Computed values

Formula	Space group	Case	Functional	Remark	Result	experiment
Pt2VS6	P-3m1	-	r2SCAN+D3(BJ)	-	magnetic moment 0.1 μB per atom	-
Ag3NiBa2Si2	P3m1	-	r²SCAN	-	formation energy -0.2 eV per atom	-
delafossite ScAgO2	R-3m	-	SevenNet-l3i5 (machine-learned potential)	-	bulk modulus 124 GPa	-
hafnium germanate	C2/m	fixed TiGeO4 cell	HSE06	-	onset of strong absorption (10 per μm) 6.525 eV; reflectance at 589 nm 9.714 %; refractive index at 589 nm 1.906; extinction coefficient at 589 nm 0.000; refractive index at 193 nm 2.371; extinction coefficient at 193 nm 0.104	-
Y4STe5	C2/m	-	BEEF-vdW	-	theoretical band gap 0.0 eV	-
Ge7SiC4	P3m1	-	HSE06	-	density of states within about 0.4 eV of the Fermi level 0.131 states/eV per atom	-
RhIrCr2Hf4	P4/mmm	-	OFR2	-	magnetic moment 0.2 μB per atom	-
SnSi5N8	I-4	fixed GeSi5N8 cell	PBEsol	-	mean distance to the nearest neighbour 1.729 Å; mean distance from the Sn site to its 4 nearest neighbours 1.948 Å	-
InPd3Mg4	P4/mmm	-	r²SCAN	-	formation energy -0.6 eV per atom	-
CaMg2Hf9O3	P-3m1	-	MACE-MPA-0 (machine-learned potential)	-	lowest optical phonon at the zone centre (negative if imaginary) 61.06 cm⁻¹	-
Cr3Mo3W6C7N5	P1	+0.5% equibiaxial strain in (001)	PBEsol	-	volume 10 Å³ per atom	-
CaSnBr4	C2/m	-	LDA	-	formation energy -1.7 eV per atom	-
LaBa2SbO6	R-3	-0.5% equibiaxial strain in (0001)	PBEsol	-	mean electronic relative permittivity 4.371; long-wavelength refractive index (mean over directions) 2.091; birefringence (extraordinary less ordinary index) -0.026	-
Pt2CoPdNi4Si4	Amm2	+0.5% biaxial strain in the (001) plane	PBEsol	-	volume 12 Å³ per atom	-
In2YRbBr6	R3	-	HLE17	-	theoretical band gap 3.8 eV	-
Au2Ti2C	R-3m	-	HSE06	-	bulk modulus 156 GPa	-
C9H5N	P-1	P = 1 GPa	rVV10	-	theoretical band gap 2.7 eV	-
Co2VNb3Si4	C2	-	HSE06	-	volume 13 Å³ per atom	-
Fe3MnN4	Pc	-	MACE-MPA-0 (machine-learned potential)	-	volume 10 Å³ per atom	-
Zr2TiHfO2	P1	-	r2SCAN+SOC	-	density of states within about 0.4 eV of the Fermi level 0.326 states/eV per atom	-
PdPtSi	Amm2	uniaxial strain ∥ [100]: +1.5%	TPSS	-	density of states within about 0.2 eV of the Fermi level 0.220 states/eV per atom	-
InZr2N	P6_3/mmc	+1.6% equibiaxial strain in (0001)	HSE06	doubtful	energy relative to the unstrained cell 6.969 meV/atom	-
Al5NiCoRu3	P4mm	-	PET-OMat-S (machine-learned potential)	without LO-TO splitting	highest zone-center phonon 367 cm⁻¹	-
Ba2SeH2	I4/mmm	+1.6% strain along the [100] axis, no transverse cell relaxation	ωB97X	-	theoretical smallest direct gap 7.568 eV	-
Ni2FeS4	C2/m	-	SevenNet-l3i5 (machine-learned potential)	-	lowest optical phonon at the zone centre (negative if imaginary) 85.27 cm⁻¹	-
Sc8AsP3Te4	R-3m	-	HSE06	-	theoretical band gap 0.0 eV	-
B20 manganese monosilicide	P2_13	uniaxial strain ∥ [001]: +1.5%	LDA	-	magnetic moment 0.4 μB per atom	unstrained MnSi (P213): saturation moment per atom = 0.2 μB (magnetization measurement)
Co3Pd5	P4/mmm	-	EAM (force field)	-	shear modulus (Hill average) 61.90 GPa; Young's modulus (Hill average) 168.1 GPa; elastic constant C11 295.6 GPa; elastic constant C12 123.1 GPa; elastic constant C13 174.9 GPa; elastic constant C33 235.0 GPa	-
Ti2PSb	P6_3/mmc	uniaxial strain ∥ [11-20]: +1%	HSE06	-	density of states within about 0.2 eV of the Fermi level 0.278 states/eV per atom; energy relative to the unstrained cell 0.808 meV/atom; uniaxial stress, positive in tension 1.480 GPa	-
thiourea (CH4N2S) phase VI	Pnma	at 1 GPa	r2SCAN+D3(BJ)-ATM	-	electron effective mass 1.86 electron masses	-
tantalum phosphide	Cmcm	-2% equibiaxial strain in (001)	SevenNet-0 (machine-learned potential)	doubtful: it relaxed to a cell whose proportions differ from the given one's by over 8%	energy relative to the unstrained cell 6.220 meV/atom; mean in-plane stress, positive in tension -3.322 GPa	-
SnU	R-3m	-	WC	-	magnetic moment 1.0 μB per atom	-